DFT results

At the PBEsol level, tetragonal Al3NbRh2 [P4/mmm, No. 123] ((001)-plane biaxial strain: +1%) shows a DOS near EF (about ±0.2 eV) of 0.394 states/eV per atom, an E_strain of 2.533 meV atom⁻¹ and a mean in-plane stress (negative in compression) of 2.651 GPa.

At the evGW0@r2SCAN level, trigonal AlAs2In5P4 [P3m1, No. 156] ((0001)-plane biaxial strain: +1.6%) shows a calculated lowest direct bandgap of 1.189 eV.

According to PBEsol, monoclinic Ca2O5W [C2/c, No. 15] has a S-wave velocity of the polycrystalline material of 3.292 km/s and an elastic Debye temperature θD of 462.5 K.

At the r2SCAN level, YTi2Fe3 [P4/mmm] shows an E_form of 0.08 eV per atom.

According to PET-OMat-S (machine-learned potential), Mg2AuGa3 [Pmm2] (remark: doubtful: it relaxed to a cell whose proportions differ from the given one's by over 8%; without LO-TO splitting) has a highest phonon wavenumber at q = 0 (without LO–TO splitting) of 220 cm⁻¹.

According to PET-OMAD-S+D3(BJ) (machine-learned potential), LiBa4CuC2O10 [I-42m] (+1.5% uniaxial strain along [100]) (remark: without LO-TO splitting) has a highest phonon wavenumber at q = 0 (without LO–TO splitting) of 1429 cm⁻¹.

At the PBEsol level, tetragonal As2BaCuNb [I-4m2, No. 119] shows a stiffness matrix element C33 of 91.95 GPa, a stiffness matrix element C44 of 32.16 GPa, a free-carrier plasma energy averaged over all directions of 2.791 eV, a Drude plasma frequency for light polarized in the basal plane of 3.157 eV, a bare c-axis plasma frequency ωp,c of 1.856 eV and a direction-averaged resistivity scaling figure of merit (ρ0λ) of 18.21 10⁻¹⁶ Ω m².

According to HISS, tetragonal CuMoZn2 [P4/mmm, No. 123] has a frequency of the lowest Γ-point optical mode (negative values denote imaginary frequencies) of 111.9 cm⁻¹.

According to PET-MAD-S 1.6 (machine-learned potential), monoclinic In2Na2S3Se [C2, No. 5] has a K0 of 31 GPa.

At the r2SCAN level, tetragonal N3Ta2Ti2 [I4/mmm, No. 139] shows a density ρ of 10.56 g/cm3, a mean nearest-neighbour distance of 2.122 Å, a cell parameter a of 4.300 Å, a c lattice constant of 8.503 Å and a mean Ta-site bond distance (CN = 4) of 2.138 Å.

According to CHGNet 0.3.0 (machine-learned potential), orthorhombic Co2O3Sr [Cmmm, No. 65] (remark: doubtful: it relaxed to a cell whose proportions differ from the given one's by over 8%) has a G_Hill of 13.30 GPa, a VRH-averaged elastic modulus E of 37.00 GPa, a Poisson's ratio (Hill) of 0.391, a polycrystalline longitudinal sound velocity of 3.827 km/s, a S-wave velocity of the polycrystalline material of 1.618 km/s and an elastic Debye temperature θD of 227.0 K.

According to r2SCAN, monoclinic AuCuRb2Se2 [C2/m, No. 12] has an electron effective mass m* of 0.37 m0.